We ran r2SCAN on an O atom (bonded to 1 In and 3 Zn; 3.40 Å from the defect) at an O vacancy (charge 0; the missing O was bonded to 2 In and 1 Zn; nearest metals In at 1.6 Å, In at 1.9 Å, Zn at 3.4 Å, Zn at 3.4 Å and Zn at 3.5 Å) in low-density a-InGaZnO4 model with ρ = 5.53 g·cm⁻³ (remark: such values missed their lab check; a learned potential made the glass) and found that its ¹⁷O NMR quadrupolar coupling parameter C_Q is 3.01 MHz and its electric field gradient asymmetry parameter is 0.67.